Simulation summary

[r2SCAN] (110) Ce5Tl3 surface (space group I4/mcm), outermost layer half a layer of Ce2Tl2, subsurface 2 Ce: tensile surface stress averaged over directions = 0.7 N/m
[r2SCAN] (001) Ca5Cu6O12 surface (space group P2/c), outermost layer half a layer of Cu, subsurface O and Ca: tensile surface stress averaged over directions = 0.4 N/m
[r2SCAN] Sm2Ta2O7Cl2 (space group C2/m), (100) surface, ending in Cl (out of OCl) over Sm, O (out of OCl) and O (remark: 4f levels left out): tensile surface stress averaged over directions = 1.0 N/m
[r2SCAN] Pd5Ga3 (space group Pbam), (100) surface, ending in Pd over Ga: tensile surface stress averaged over directions = 1.1 N/m
[r2SCAN] YHfRu2 (space group P4/mmm), (110) surface, ending in YHfRu2 over YHfRu2: tensile surface stress averaged over directions = 2.5 N/m
[r2SCAN] (110) pyrite-type nickel diphosphide surface, outermost layer P, subsurface Ni2P2: tensile surface stress averaged over directions = 0.9 N/m
[r2SCAN] (001) PrNi2P2 surface (space group I4/mmm), outermost layer half a layer of Pr, subsurface P: tensile surface stress averaged over directions = 1.7 N/m
[r2SCAN] (001) YMnRuGe2 surface (space group I-4m2), outermost layer half a layer of Y, subsurface Ge: tensile surface stress averaged over directions = 0.5 N/m
[r2SCAN] Ho2Ni2Pb (space group Cmmm), (001) surface, ending in half a plane of Ho over Ni2Pb: tensile surface stress averaged over directions = 1.1 N/m
[r2SCAN] (010) SrMg4Ga surface (space group Cmcm), outermost layer half a layer of Mg, subsurface Mg: tensile surface stress averaged over directions = -0.1 N/m
[r2SCAN] dyscrasite (Ag3Sb) (space group Pmm2), (010) slab, outermost layer half a layer of AgSb, subsurface 2 Ag: tensile surface stress averaged over directions = 1.9 N/m
[r2SCAN] (2-1-12) Zr6CN surface (space group P-31c), outermost layer half a layer of C, subsurface 2 Zr: tensile surface stress averaged over directions = 1.1 N/m
[r2SCAN] Zr3Ta3N (space group Fd-3m), (100) surface, ending in half a plane of Ta2N2 over 2 Ta: tensile surface stress averaged over directions = 0.4 N/m
[r2SCAN] (101) PrPtAl surface (space group Pnma), outermost layer Pr, subsurface Pt: tensile surface stress averaged over directions = 2.0 N/m
[r2SCAN] (10-11) LaPd2Ga3 surface (space group P6/mmm), outermost layer half a layer of Ga, subsurface Pd: tensile surface stress averaged over directions = 0.7 N/m
[r2SCAN] LiCaSi2 (space group Pnma), (001) surface, ending in Si over Li: tensile surface stress averaged over directions = -0.3 N/m
[r2SCAN] VMo2O6 (space group P42/mnm), (001) surface, ending in half a plane of VO2 over Mo: tensile surface stress averaged over directions = -0.3 N/m
[r2SCAN] Ti4GeC3 (space group P63/mmc), (10-10) surface, ending in Ge (out of Ti2GeC2) over 2 Ti (out of Ti4C2), 2 C (out of Ti2GeC2), Ti2Ge (out of Ti2GeC2), Ti2C2 (out of Ti4C2), Ti2C2 (out of Ti2GeC2) and Ti2GeC2: tensile surface stress averaged over directions = 1.8 N/m
[r2SCAN] U2RhIn8 (space group P4/mmm), (113) surface, ending in 2 In over UIn: tensile surface stress averaged over directions = 1.2 N/m
[r2SCAN] (001) Ba5Mo2N7 surface (space group P-1), outermost layer MoN, subsurface BaN: tensile surface stress averaged over directions = -0.2 N/m
[r2SCAN] Y3CuSiS7 (space group P63), (10-10) surface, ending in S over S and Y: tensile surface stress averaged over directions = 1.0 N/m
[r2SCAN] 1T-LiTiS2 (space group P-3m1), (0001) surface, ending in half a plane of Li over S: tensile surface stress averaged over directions = -0.6 N/m
[r2SCAN] BaMg2O3 (space group Immm), (101) surface, ending in half a plane of Ba over O: tensile surface stress averaged over directions = 1.5 N/m
[r2SCAN] (010) Ti3Rh5 surface (space group Pbam), outermost layer half a layer of TiRh, subsurface Rh: tensile surface stress averaged over directions = 1.9 N/m